* Bi10Ge4O23 (31-1) (P1): r2SCAN meta-GGA surface energy γ 0.7 J m⁻²
* Ge53Te (110) (F-43m): r2SCAN meta-GGA surface energy γ 1.0 J m⁻²
* WRu2Ir (011) (Ama2): r2SCAN meta-GGA surface energy γ 3.0 J m⁻²
* La7BiTi8Sb8O48 (0001) (P312): r2SCAN meta-GGA surface energy γ 1.3 J m⁻²